Simulation summary

We ran MS2 on B1 gallium antimonide (remark: doubtful: it includes the strain energy of another functional's geometry) and found that its energy relative to zinc blende is 151.9 meV atom⁻¹.
When wurtzite gallium phosphide is calculated with GFN1-xTB (tight binding), the energy relative to zinc blende is 7.70 meV atom⁻¹.
We ran hybrid DFT (HSE06) on CdO (Fm-3m) (remark: doubtful: it includes the strain energy of another functional's geometry) and found that its energy relative to zinc blende is -34.28 meV atom⁻¹.
When rock-salt GaAs (Fm-3m) is calculated with PET-OMAD-S (machine-learned potential), the energy relative to zinc blende is 263.6 meV atom⁻¹.